Relaxed structures from a DFT study of a regular O atom near the interface of amorphous SiO2 on β-Ga2O3(-201)

They can include metastable forms and reference structures, such as a clean host or a free molecule. Learned potentials proposed many of the starting structures, and made any amorphous part.

A reaction's end (Ga60HO156Si33, charge +1), relaxed in HSE06:
250
Lattice="10.5862 0 0 0.3246 10.5813 0 0 0 27.0751" pbc="T T T"
Ga 4.103 6.868 0.315
Ga 7.996 0.624 0.391
Ga 10.261 2.918 0.678
Ga 1.757 4.787 0.695
O 9.786 1.132 0.832
O 3.51 5.192 0.815
O 5.824 7.205 0.911
O 8.047 9.424 0.893
O 1.435 3.043 1.093
O 8.97 6.566 1.059
O 2.082 0.34 1.217
Ga 6.379 8.866 1.342
O 10.757 8.917 1.262
O 6.938 1.668 1.415
O 3.035 8.026 1.391
O 4.118 2.402 1.487
O 6.292 4.5 1.47
O 5.137 10.135 1.543
O 9.064 3.89 1.59
O 0.827 6.007 1.682
Ga 4.555 4.113 2.214
Ga 0.148 0.098 2.287
Ga 5.316 1.238 2.35
Ga 7.435 3.26 2.314
Ga 6.576 6.128 2.337
Ga 9.032 8.485 2.278
Ga 2.475 2.121 2.407
Ga 1.485 7.565 2.436
Ga 3.527 9.631 2.436
Ga 9.687 5.491 2.551
O 7.201 8.03 2.978
O 0.781 1.557 3.293
O 1.703 9.333 3.333
O 9.52 10.08 3.257
O 2.968 3.713 3.38
O 5.066 5.705 3.377
O 10.038 7.31 3.419
O 3.476 0.768 3.468
O 5.781 2.894 3.464
O 7.948 5.347 3.458
O 6.367 0.12 3.642
O 8.533 2.295 3.656
O 10.72 4.399 3.73
O 4.54 8.555 3.684
O 2.319 6.552 3.791
Ga 8.032 0.626 4.175
Ga 10.225 2.705 4.202
Ga 1.842 4.838 4.241
Ga 4.042 6.891 4.269
Ga 6.194 9.069 4.266
Ga 1.547 9.425 5.232
Ga 3.417 0.941 5.314
Ga 5.6 3.083 5.274
Ga 7.776 5.233 5.301
Ga 9.938 7.327 5.289
O 3.22 9.844 5.848
O 5.099 1.411 5.878
O 7.287 3.559 5.866
O 9.466 5.656 5.89
O 1.03 7.776 5.854
O 0.06 0.04 6.016
O 6.585 6.418 6.032
O 8.73 8.514 6.001
O 7.897 0.721 6.051
O 2.264 2.145 6.09
O 10.1 2.816 6.072
O 4.444 4.255 6.088
O 1.684 4.918 6.101
O 3.852 7.032 6.109
O 6.022 9.17 6.087
Ga 9.393 10.044 7.03
Ga 6.097 0.365 7.128
Ga 0.702 1.564 7.079
Ga 8.303 2.464 7.072
Ga 2.898 3.673 7.116
Ga 10.511 4.55 7.106
Ga 5.055 5.794 7.098
Ga 2.084 6.672 7.083
Ga 7.201 7.929 7.101
Ga 4.234 8.806 7.122
O 9.499 1.225 8.082
O 3.275 5.417 8.117
O 0.537 6.089 8.122
O 5.446 7.556 8.093
O 2.681 8.207 8.106
O 7.613 9.685 8.083
O 4.852 10.363 8.115
O 6.777 1.883 8.166
O 1.102 3.32 8.158
O 8.952 3.956 8.162
O 1.697 0.495 8.329
O 6.096 4.728 8.327
O 8.246 6.823 8.298
O 10.406 8.962 8.255
O 3.919 2.621 8.386
Ga 9.938 7.285 8.819
Ga 7.777 5.152 8.898
Ga 1.511 9.396 8.851
Ga 3.375 0.952 8.967
Ga 5.601 3.068 8.96
Ga 9.354 1.334 9.916
Ga 5.274 7.672 9.949
Ga 7.43 9.818 9.946
Ga 0.957 3.419 10.028
Ga 3.132 5.519 9.963
O 6.991 8.093 10.411
O 9.148 10.253 10.416
O 4.817 5.974 10.473
O 0.407 1.773 10.589
O 2.627 3.882 10.62
O 9.825 7.3 10.677
O 4.195 8.914 10.688
O 1.318 9.408 10.69
O 5.987 0.356 10.836
O 3.148 1.143 10.785
O 5.626 3.236 10.821
O 7.665 5.195 10.779
O 2.044 6.757 10.78
O 10.368 4.569 10.935
O 8.318 2.285 11.256
Ga 7.981 7.031 11.597
Ga 10.224 9.165 11.597
Ga 0.498 6.179 11.674
Ga 2.703 8.369 11.731
Ga 5.741 4.922 11.781
Ga 1.49 0.693 11.899
Ga 4.667 10.446 11.95
Ga 6.417 1.839 11.976
Ga 3.543 2.785 11.998
Ga 8.779 4.134 11.971
O 8.655 8.635 12.46
O 10.384 0.159 12.64
O 6.372 6.461 12.634
O 2.94 9.999 12.68
O 4.758 1.581 12.781
O 4.207 4.404 12.825
O 0.685 7.84 12.828
Ga 9.124 1.405 12.873
O 1.931 2.301 12.927
O 8.955 5.936 12.943
O 1.405 5.159 13.029
O 3.647 7.287 13.017
O 6.974 3.661 13.178
O 5.695 9.37 13.186
O 9.682 3.092 13.339
O 7.495 0.742 13.357
Ga 3.096 5.669 13.526
Ga 7.475 9.51 13.508
Ga 0.835 3.528 13.719
Ga 5.386 7.632 13.709
Si 8.388 6.566 14.403
Si 0.532 7.856 14.452
O 7.379 7.85 14.522
Si 6.977 3.859 14.816
O 0.833 9.36 14.936
O 9.758 7.197 15.043
O 1.643 6.862 15.082
O 7.772 5.247 15.162
O 0.753 4.162 15.449
O 4.845 7.246 15.408
O 5.492 3.945 15.508
O 7.655 2.562 15.559
O 3.139 5.148 15.646
O 9.24 0.368 15.675
Si 1.503 5.481 15.927
Si 0.475 10.407 16.089
O 1.124 1.121 16.29
Si 8.072 1.252 16.381
O 3.219 2.783 16.438
Si 4.167 4.089 16.391
Si 4.862 8.032 16.763
O 6.817 0.366 16.9
O 3.919 9.377 16.852
O 6.38 8.481 17.187
Si 2.104 1.976 17.265
O 0.948 5.894 17.376
O 0.536 9.523 17.433
O 8.832 1.698 17.754
O 4.47 4.56 17.923
O 4.258 7.138 17.995
Si 6.725 9.811 18.01
O 2.976 1.043 18.224
O 8.232 4.18 18.227
O 1.242 2.908 18.319
Si 3.806 10.109 18.297
Si 10.735 6.286 18.713
O 9.121 6.502 18.69
Si 8.322 2.725 18.835
Si 4.86 5.89 18.794
O 6.469 6.072 18.807
O 5.351 10.167 18.845
Si 1.021 9.18 18.928
O 7.97 9.588 19.04
Si 7.92 5.51 19.122
O 2.599 9.419 19.156
O 0.765 7.634 19.299
O 6.98 2.29 19.597
Si 0.683 3.465 19.705
O 0.395 5.024 19.704
O 10.576 10.094 19.812
O 9.693 2.716 19.916
Si 9.022 9.835 20.241
O 4.298 5.883 20.31
H 9.647 1.98 20.562
O 7.948 4.986 20.649
O 8.259 0.632 20.993
Si 6.95 1.593 21.09
O 1.358 3.064 21.071
O 9.057 8.645 21.321
O 5.577 0.82 21.373
O 3.349 10.254 21.715
Si 4.403 5.594 21.916
O 3.563 2.282 22.017
Si 7.322 4.398 22.037
O 7.38 2.772 22.094
O 5.754 4.731 22.13
Si 4.147 0.799 22.165
Si 2.379 3.317 22.326
O 3.051 4.774 22.302
O 0.866 8.825 22.515
Si 9.808 8.717 22.773
Si 2.166 9.786 22.803
O 4.51 6.867 22.899
O 1.206 0.62 23.222
O 8.288 4.968 23.175
O 9.274 10.081 23.478
O 9.298 7.403 23.56
O 4.461 0.591 23.728
O 1.548 3.077 23.705
O 3.038 9.207 24.02
Si 8.271 6.271 24.145
O 6.726 6.66 24.231
Si 0.98 1.706 24.384
Si 5.221 7.215 24.355
O 5.535 8.809 24.513
Si 4.386 9.903 24.638
O 9.99 1.614 24.731
Si 9.026 0.283 24.9
O 8.719 5.849 25.61
O 4.295 6.767 25.575
O 7.719 0.783 25.661
O 1.754 1.388 25.769
O 9.938 9.702 25.874
O 4.107 10.4 26.145
O 0.23 7.246 26.307
O 1.801 9.375 26.329
Si 2.286 0.142 26.68
O 10.698 4.653 26.715
Si 0.368 8.793 26.697
Si 9.791 6.061 26.784

A reaction's end (Ga60HO156Si33, charge +1), relaxed in HSE06:
250
Lattice="10.5862 0 0 0.3246 10.5813 0 0 0 27.0751" pbc="T T T"
Ga 4.1 6.845 0.318
Ga 7.992 0.606 0.375
Ga 10.259 2.904 0.669
Ga 1.754 4.773 0.697
O 9.777 1.122 0.837
O 3.506 5.176 0.836
O 5.82 7.189 0.915
O 8.044 9.411 0.901
O 1.427 3.035 1.112
O 8.966 6.544 1.051
O 2.066 0.33 1.22
Ga 6.376 8.851 1.336
O 10.758 8.895 1.269
O 6.937 1.651 1.409
O 3.033 8.011 1.389
O 4.112 2.389 1.489
O 6.288 4.487 1.471
O 5.134 10.12 1.54
O 9.064 3.874 1.589
O 0.826 5.993 1.686
Ga 4.552 4.099 2.217
Ga 0.147 0.09 2.282
Ga 5.314 1.225 2.34
Ga 7.433 3.244 2.303
Ga 6.574 6.115 2.337
Ga 9.029 8.478 2.282
Ga 2.471 2.109 2.412
Ga 1.48 7.556 2.431
Ga 3.521 9.619 2.426
Ga 9.684 5.479 2.542
O 7.196 8.019 2.98
O 0.778 1.542 3.303
O 1.702 9.322 3.332
O 9.52 10.07 3.261
O 2.969 3.696 3.393
O 5.067 5.692 3.384
O 10.031 7.299 3.418
O 3.472 0.754 3.466
O 5.779 2.881 3.46
O 7.948 5.34 3.456
O 6.361 0.113 3.643
O 8.525 2.289 3.658
O 10.713 4.393 3.735
O 4.532 8.548 3.684
O 2.312 6.545 3.793
Ga 8.028 0.617 4.169
Ga 10.22 2.697 4.197
Ga 1.837 4.829 4.236
Ga 4.037 6.882 4.263
Ga 6.187 9.06 4.26
Ga 1.545 9.419 5.226
Ga 3.414 0.936 5.308
Ga 5.596 3.078 5.267
Ga 7.774 5.227 5.295
Ga 9.936 7.32 5.284
O 5.094 1.409 5.88
O 7.281 3.557 5.868
O 9.46 5.653 5.896
O 1.025 7.773 5.857
O 3.215 9.841 5.852
O 0.06 0.033 6.017
O 7.894 0.715 6.048
O 6.585 6.413 6.032
O 8.73 8.507 6.003
O 2.263 2.139 6.091
O 10.096 2.811 6.07
O 4.443 4.25 6.088
O 1.681 4.913 6.1
O 3.85 7.027 6.107
O 6.019 9.166 6.083
Ga 9.392 10.039 7.023
Ga 6.095 0.361 7.121
Ga 0.7 1.56 7.072
Ga 8.301 2.46 7.064
Ga 2.897 3.67 7.111
Ga 10.509 4.545 7.102
Ga 5.054 5.791 7.092
Ga 2.083 6.667 7.077
Ga 7.199 7.925 7.096
Ga 4.233 8.802 7.115
O 9.497 1.222 8.076
O 3.273 5.415 8.114
O 0.537 6.084 8.123
O 5.444 7.554 8.089
O 2.681 8.202 8.106
O 7.611 9.682 8.08
O 4.852 10.359 8.116
O 6.777 1.878 8.168
O 1.099 3.316 8.156
O 8.95 3.949 8.165
O 1.692 0.496 8.332
O 6.092 4.729 8.328
O 8.241 6.823 8.301
O 10.402 8.963 8.259
O 3.915 2.621 8.387
Ga 9.937 7.282 8.811
Ga 1.51 9.393 8.844
Ga 7.775 5.149 8.893
Ga 3.373 0.95 8.96
Ga 5.599 3.066 8.953
Ga 9.348 1.339 9.904
Ga 5.268 7.678 9.941
Ga 7.427 9.823 9.938
Ga 0.952 3.422 10.022
Ga 3.127 5.523 9.956
O 6.984 8.1 10.411
O 9.141 10.264 10.42
O 4.811 5.983 10.471
O 0.395 1.781 10.593
O 2.621 3.888 10.619
O 9.823 7.304 10.672
O 4.191 8.92 10.685
O 1.317 9.416 10.685
O 5.993 0.358 10.845
O 3.146 1.147 10.782
O 5.622 3.241 10.817
O 7.661 5.199 10.778
O 2.043 6.763 10.776
O 10.364 4.573 10.934
O 8.308 2.289 11.256
Ga 7.978 7.035 11.587
Ga 10.223 9.168 11.587
Ga 0.497 6.184 11.666
Ga 2.702 8.373 11.728
Ga 5.736 4.933 11.773
Ga 1.488 0.695 11.891
Ga 4.661 10.453 11.944
Ga 6.412 1.85 11.969
Ga 3.54 2.79 11.992
Ga 8.777 4.144 11.97
O 8.654 8.638 12.452
O 10.383 0.16 12.64
O 6.367 6.467 12.636
O 2.936 10.003 12.678
Ga 9.124 1.41 12.849
O 4.758 1.588 12.78
O 4.206 4.408 12.821
O 0.685 7.848 12.822
O 1.929 2.303 12.924
O 8.953 5.947 12.941
O 1.402 5.167 13.024
O 3.644 7.291 13.016
O 6.97 3.678 13.176
O 5.688 9.381 13.18
O 9.678 3.096 13.335
O 7.505 0.75 13.39
Ga 3.094 5.671 13.524
Ga 7.468 9.517 13.486
Ga 0.834 3.535 13.707
Ga 5.38 7.643 13.71
Si 8.384 6.589 14.393
Si 0.532 7.863 14.444
O 7.37 7.867 14.512
Si 6.965 3.897 14.808
O 0.846 9.37 14.928
O 9.749 7.227 15.033
O 1.632 6.864 15.076
O 7.767 5.274 15.159
O 0.752 4.162 15.442
O 4.829 7.297 15.415
O 7.67 2.599 15.547
O 5.49 3.958 15.511
O 3.14 5.164 15.633
O 9.283 0.413 15.714
Si 1.501 5.484 15.926
Si 0.521 10.4 16.096
O 1.132 1.141 16.332
Si 8.082 1.288 16.333
Si 4.178 4.139 16.413
O 3.223 2.837 16.507
Si 4.861 8.107 16.756
O 3.912 9.447 16.856
O 6.902 0.47 17.03
O 6.389 8.585 17.122
Si 2.12 2.005 17.322
O 0.953 5.891 17.372
O 0.548 9.533 17.439
H 9.911 2.08 17.546
O 8.969 1.87 17.707
O 4.507 4.657 17.919
O 4.275 7.233 18.011
Si 6.75 9.835 18.056
O 8.016 4.18 18.192
O 3.006 1.082 18.271
O 1.138 2.865 18.314
Si 3.811 10.137 18.327
Si 0.197 6.261 18.747
O 9.16 6.418 18.712
Si 4.868 5.982 18.817
O 6.474 6.217 18.848
O 5.362 10.169 18.865
Si 8.365 2.843 18.986
Si 1.014 9.192 18.95
Si 7.88 5.524 19.115
O 7.992 9.537 19.052
O 2.592 9.45 19.166
O 0.775 7.643 19.29
O 7.057 2.139 19.562
O 0.555 5.05 19.741
Si 0.607 3.448 19.757
O 10.551 10.09 19.815
O 9.677 2.866 19.891
O 4.291 5.932 20.323
Si 9.018 9.787 20.293
O 7.887 4.926 20.617
O 8.143 0.464 21.122
Si 6.943 1.521 21.095
O 1.41 3.028 21.051
O 5.514 0.832 21.326
O 9.117 8.549 21.317
O 3.333 10.258 21.733
Si 4.38 5.601 21.928
Si 7.283 4.357 22.027
O 3.562 2.286 22.124
O 7.319 2.738 22.07
O 5.725 4.728 22.129
Si 4.136 0.797 22.185
Si 2.357 3.317 22.336
O 3.029 4.783 22.307
O 0.891 8.783 22.538
Si 9.835 8.65 22.782
Si 2.172 9.766 22.826
O 4.507 6.868 22.92
O 8.261 4.931 23.153
O 1.204 0.586 23.268
O 9.286 10.001 23.498
O 9.321 7.337 23.569
O 4.517 0.534 23.726
O 1.497 3.077 23.704
O 3.061 9.182 24.031
Si 8.267 6.223 24.137
O 6.729 6.639 24.235
Si 0.945 1.703 24.385
Si 5.221 7.185 24.38
O 5.535 8.77 24.608
O 9.953 1.589 24.723
Si 4.398 9.884 24.659
Si 9.009 0.245 24.892
O 7.695 0.743 25.649
O 8.715 5.794 25.604
O 4.292 6.699 25.585
O 1.703 1.401 25.791
O 9.922 9.697 25.908
O 4.084 10.429 26.145
O 10.804 7.231 26.303
O 1.792 9.367 26.328
Si 2.26 0.148 26.674
O 10.702 4.636 26.717
Si 0.361 8.776 26.7
Si 9.783 6.038 26.774
